r2SCAN run on orthorhombic La3IrAu (Pnma, orthorhombic) finished: average QTAIM charge of La = 1.26 e, average QTAIM charge of Ir = -2.04 e, average QTAIM charge of Au = -1.75 e
r2SCAN run on rhombohedral Ba3Bi(BO3)3 (R-3, rhombohedral) finished: formation energy = -2.73 eV atom⁻¹
r2SCAN run on tetragonal CuAgGa (P4/nmm, tetragonal) finished: formation energy = -0.01 eV atom⁻¹
r2SCAN run on tetragonal TiPd9Zn2 (P4/mmm, tetragonal) finished: formation energy = -0.45 eV atom⁻¹
r2SCAN run on tetragonal La2Pd3ZnGa4 (P-4m2, tetragonal) finished: average volume per atom = 19.6 Å³/atom
r2SCAN+rVV10 run on tetragonal Pr2Bi (I4/mmm, tetragonal) finished: total magnetic moment μ_tot excluding 4f electrons = 0.79 μB per formula unit, magnetization excluding 4f moments = 0.094 T, percentage spin polarisation at E_F without 4f moments = -33
r2SCAN run on G-phase Ti6Co16Si7 finished: average volume per atom = 11.7 Å³/atom
r2SCAN run on ThSn2O6 (C2/m) finished: energy above the hull (EAH) = 80 meV atom⁻¹, cohesive energy (E_coh) = 5.84 eV atom⁻¹, density ρ = 7.21 g/cm^3, ΔE_f with SOC = -2.559 eV atom⁻¹
r2SCAN+rVV10 run on monoclinic C3H8ClNO4 (P21/c, monoclinic) finished: formation energy = -0.21 eV atom⁻¹
r2SCAN run on hexagonal Mg3RhIr2Sn3 (P-62m, hexagonal) finished: Fermi-level density of states = 0.44 per eV per atom
r2SCAN+rVV10 run on trigonal Pu2H2I3Br (P3m1, trigonal) finished: formation energy = -1.30 eV atom⁻¹
r2SCAN+U+rVV10 shifted to the HSE06 gap run on Mn(CO3)(SO4) (P21/m) finished: index of refraction at 589 nm approximately perpendicular to the bc-plane = 1.88, refractive index at 589 nm for light polarized along b = 1.94, RI at 589 nm (8° from the c axis) = 2.28
r2SCAN+U run on orthorhombic RbFeCl3·2H2O (Pcca, orthorhombic) finished: electron effective mass m_n* (density of states) = 16 m₀, effective density of states at the conduction band edge at 300 K = 1.7e+21 cm^-3, energy separation to the next conduction band of the same spin = 0.00 eV, hole mass = 35 m₀, hole DOS effective mass = 19 m₀, VB effective density of states at 300 K = 2.1e+21 cm^-3
r2SCAN+rVV10 run on monoclinic C13H12N4O (P21, monoclinic) finished: effective mass of electrons = 7.00 m₀
HSE06 run on orthorhombic yttrium borohydride monoammoniate (Cmc21, orthorhombic) finished: theoretical bandgap energy = 5.94 eV
r2SCAN run on Hf4Ni7Ge6 (Im-3m) finished: saturation magnetic polarisation J_s = 0.14 T, spin polarization P at the Fermi energy = -21 %
r2SCAN run on monoclinic Na3LaU2N6 (C2/m, monoclinic) finished: lanthanum electric field gradient (V_zz) = 27.2 ×10²¹ V/m², EFG asymmetry parameter η at the La site = 0.99, magnitude of the La quadrupole coupling constant = 135 MHz, highest nuclear quadrupole resonance frequency of lanthanum = 25.9 MHz, uranium electric field gradient (V_zz) = 67.9 ×10²¹ V/m², EFG asymmetry parameter η at the U site = 0.54
r2SCAN+rVV10 run on monoclinic Rb3Pu2HfS6 (C2/m, monoclinic) finished: worst-axis ρ_0λ = 387 ×10⁻¹⁶ Ω m², transport spin polarisation = 100 %
r2SCAN run on Hf2ZnSb3 (P-4m2) finished: density of states at the Fermi energy including spin-orbit interaction = 0.47 per eV per atom
r2SCAN run on triclinic Ba2Cu2F7 (P-1, triclinic) finished: elastic stiffness C44 = 19.5 GPa, elastic stiffness C55 = 14.7 GPa, elastic stiffness C66 = 21.6 GPa, elastic stiffness C14 = 0.1 GPa, elastic stiffness C15 = 2.5 GPa, elastic stiffness C16 = 1.6 GPa
r2SCAN+U run on monoclinic KMnF4·H2O (C2/c, monoclinic) finished: average QTAIM charge of K = 0.91 e, average QTAIM charge of Mn = 2.02 e, average QTAIM charge of O = -1.24 e, average QTAIM charge of H = 0.65 e, average QTAIM charge of F = -0.75 e
r2SCAN run on monoclinic Hf2Ta2C3 (C2/m, monoclinic) finished: average interband contribution to Im(ε) in the 800–2500 nm range = 35
r2SCAN run on tetragonal NiPdIn4 (I4/mcm, tetragonal) finished: hyperbolic bandwidth = 0.00 eV, average interband contribution to Im(ε) in the 800–2500 nm range = 39
r2SCAN run on monoclinic Pd2PtCu6 (C2/m, monoclinic) finished: formation energy = -0.12 eV atom⁻¹